Simulation summary

Calculations on GdRu2Al10 (space group Cmcm) with r2SCAN yield a largest atomic moment of 7.14 μB, a magnetisation of 0.00 T, a size of the spin polarisation at Fermi level of 0.00 % and a lead of parallel spins over the best other order of -8 meV per magnetic atom. Calculations on cubic Li-Np-Rh compound LiNpRh2 (space group Fm-3m, #225) with r2SCAN yield a largest atomic moment of 3.26 μB, a magnetisation of 0.64 T, a size of the spin polarisation at Fermi level of 59 % and a lead of parallel spins over the best other order of 59 meV per magnetic atom. Calculations on tetragonal Zr-Co-Ni compound Zr5Co4Ni (space group P4/mmm, #123) with r2SCAN yield a largest atomic moment of 1.54 μB, a magnetisation of 0.00 T, a size of the spin polarisation at Fermi level of 0.00 % and a lead of parallel spins over the best other order of -7 meV per magnetic atom. Calculations on monoclinic manganese(II) metaphosphate (space group C2/c, #15) with r2SCAN+U yield a largest atomic moment of 4.21 μB, a magnetisation of 0.00 T and a lead of parallel spins over the best other order of -2.4 meV per magnetic atom. Calculations on hexagonal scandium cobalt antimonide Sc6CoSb2 (space group P-62m, #189) with r2SCAN yield a largest atomic moment of 1.08 μB, a magnetisation of 0.20 T, a size of the spin polarisation at Fermi level of 39 % and a lead of parallel spins over the best other order of 64 meV per magnetic atom. With r2SCAN, we obtain for orthorhombic SrSb3O7 (space group Pnma, #62) a largest atomic moment of 0.10 μB, a magnetisation of 0.00 T, a size of the spin polarisation at Fermi level of 0.00 % and a lead of parallel spins over the best other order of -6 meV per magnetic atom. Calculations on GdS2 (space group P21/c) with r2SCAN yield a largest atomic moment of 6.98 μB, a magnetisation of 0.00 T and a lead of parallel spins over the best other order of -3 meV per magnetic atom. With r2SCAN+U, we obtain for orthorhombic SrFeSbO5 (space group Pbam, #55) a largest atomic moment of 3.91 μB, a magnetisation of 0.00 T and a lead of parallel spins over the best other order of -5 meV per magnetic atom. Calculations on tetragonal titanium cobalt boride Ti3Co5B2 (space group P4/mbm, #127) with r2SCAN yield a largest atomic moment of 0.97 μB, a magnetisation of 0.00 T, a size of the spin polarisation at Fermi level of 0.00 % and a lead of parallel spins over the best other order of -8 meV per magnetic atom. With r2SCAN, we obtain for KCuMnSe3 (space group P21/m) (remark: the magnetic order is undecided) a largest atomic moment of 3.57 μB, a magnetisation of 0.26 T, a size of the spin polarisation at Fermi level of 73 % and a lead of parallel spins over the best other order of 4 meV per magnetic atom. With r2SCAN+rVV10, we obtain for orthorhombic La2GeSi2 (space group Cmcm, #63) (remark: the magnetic order is undecided) a largest atomic moment of 0.12 μB, a magnetisation of 0.04 T and a size of the spin polarisation at Fermi level of 29 %. Calculations on triclinic iron oxide Fe11O12 (space group P-1, #2) with r2SCAN+U yield a largest atomic moment of 3.88 μB, a magnetisation of 0.00 T and a lead of parallel spins over the best other order of -52 meV per magnetic atom. With r2SCAN+rVV10, we obtain for Sr5Si2Bi (space group I4/mcm) (remark: the magnetic order is undecided) a largest atomic moment of 0.05 μB, a magnetisation of 0.04 T and a size of the spin polarisation at Fermi level of 36 %. Calculations on tetragonal Mg-Fe-Rh compound Mg5FeRh6 (space group P4/mmm, #123) with r2SCAN yield a largest atomic moment of 3.46 μB, a magnetisation of 0.31 T, a size of the spin polarisation at Fermi level of 3 % and a lead of parallel spins over the best other order of 18 meV per magnetic atom. Calculations on monoclinic tantalum vanadium selenide Ta2VSe6 (space group C2/m, #12) with r2SCAN+rVV10 yield a largest atomic moment of 1.94 μB, a magnetisation of 0.00 T, a size of the spin polarisation at Fermi level of 0.00 % and a lead of parallel spins over the best other order of -98 meV per magnetic atom. With r2SCAN, we obtain for rhombohedral Ti-Co-Al compound TiCo4Al3 (space group R-3m, #166) a largest atomic moment of 0.87 μB, a magnetisation of 0.00 T, a size of the spin polarisation at Fermi level of 0.00 % and a lead of parallel spins over the best other order of -27 meV per magnetic atom. Calculations on rhombohedral PbCo2(HPO3)3 (space group R3m, #160) with r2SCAN+U yield a largest atomic moment of 2.64 μB, a magnetisation of 0.00 T and a lead of parallel spins over the best other order of -3 meV per magnetic atom. With r2SCAN, we obtain for orthorhombic beryllium vanadium sulfide BeVS3 (space group Cmc2_1, #36) (remark: the magnetic order is undecided) a largest atomic moment of 1.01 μB, a magnetisation of 0.10 T and a lead of parallel spins over the best other order of 0.0 meV per magnetic atom. Calculations on Mn2V3O8 (space group C2/m) with r2SCAN+U yield a largest atomic moment of 4.15 μB, a magnetisation of 0.00 T and a lead of parallel spins over the best other order of -3 meV per magnetic atom. Calculations on Nd4HgS2 (space group R-3m) with r2SCAN (remark: 4f moments left out) yield a largest atomic moment of 0.10 μB, a magnetisation of 0.00 T, a size of the spin polarisation at Fermi level of 0.00 % and a lead of parallel spins over the best other order of -7 meV per magnetic atom. Calculations on cubic Bi12BO20 (space group I23, #197) with r2SCAN yield a largest atomic moment of 0.15 μB, a magnetisation of 0.02 T, a size of the spin polarisation at Fermi level of 100 % and a lead of parallel spins over the best other order of 14 meV per magnetic atom. Calculations on α-manganese molybdate with r2SCAN+U+rVV10 yield a largest atomic moment of 4.15 μB, a magnetisation of 0.00 T and a lead of parallel spins over the best other order of -5 meV per magnetic atom. With r2SCAN+U, we obtain for rhombohedral NaNi2IO6 (space group R3, #146) a largest atomic moment of 1.70 μB, a magnetisation of 0.00 T and a lead of parallel spins over the best other order of -28 meV per magnetic atom. Calculations on Sc2ZrCo9 (space group R-3m) with r2SCAN yield a largest atomic moment of 1.74 μB, a magnetisation of 0.88 T, a size of the spin polarisation at Fermi level of 56 % and a lead of parallel spins over the best other order of 49 meV per magnetic atom. With r2SCAN, we obtain for hexagonal Hf-Fe-Ir compound Hf2Fe3Ir (space group P6_3/mmc, #194) a largest atomic moment of 2.43 μB, a magnetisation of 0.00 T, a size of the spin polarisation at Fermi level of 0.00 % and a lead of parallel spins over the best other order of -17 meV per magnetic atom. Calculations on orthorhombic SrMnO2I (space group Cmcm, #63) with r2SCAN+U yield a largest atomic moment of 3.24 μB, a magnetisation of 0.00 T and a lead of parallel spins over the best other order of -41 meV per magnetic atom. Calculations on cubic scandium cobalt germanide Sc4Co7Ge6 (space group Im-3m, #229) with r2SCAN yield a largest atomic moment of 0.89 μB, a magnetisation of 0.00 T and a size of the spin polarisation at Fermi level of 0.00 %. Calculations on hexagonal Ce-Cu-Zn compound CeCu2Zn3 (space group P6/mmm, #191) with r2SCAN yield a largest atomic moment of 0.89 μB, a magnetisation of 0.00 T, a size of the spin polarisation at Fermi level of 0.00 % and a lead of parallel spins over the best other order of -5 meV per magnetic atom. With r2SCAN, we obtain for A15 niobium-germanium (remark: the magnetic order is undecided) a largest atomic moment of 0.09 μB, a magnetisation of 0.09 T, a size of the spin polarisation at Fermi level of 9 % and a lead of parallel spins over the best other order of 1 meV per magnetic atom. With r2SCAN+rVV10, we obtain for monoclinic lithium chromium bromide LiCrBr4 (space group P2/c, #13) (remark: the magnetic order is undecided) a largest atomic moment of 2.83 μB, a magnetisation of 0.23 T and a lead of parallel spins over the best other order of 0.0 meV per magnetic atom. Calculations on monoclinic Li4MnGeO6 (space group C2, #5) with r2SCAN+U yield a largest atomic moment of 2.62 μB, a magnetisation of 0.00 T and a lead of parallel spins over the best other order of -1 meV per magnetic atom. With r2SCAN+U, we obtain for rhombohedral ZnNiGe2O6 (space group R3, #146) a largest atomic moment of 1.70 μB, a magnetisation of 0.00 T and a lead of parallel spins over the best other order of -2 meV per magnetic atom.